Computed values

## ScHfZn2, (110) surface slab, ~9 Å thick, outermost Hf replaced by Ag
DFT (PBEsol) results
DOS within ~0.2 eV of EF: 0.757 states/eV per atom

## Ag2HgGeSe4(100) surface (I-42m, #121), t_film = 8.8 Å
r2SCAN+D3(BJ) results
surface energy per unit area: 0.59 J/m²

## A15 Mo3Ge (Pm-3n)
WC results
DOS within ~0.4 eV of EF: 0.515 states/eV per atom

## Ba2AgAuAs2 (P-6m2, #187), neutral silver vacancy (V_Ag), supercell size: 24 atoms
r2SCAN-L results
DOS within ~0.4 eV of EF: 0.221 states/eV per atom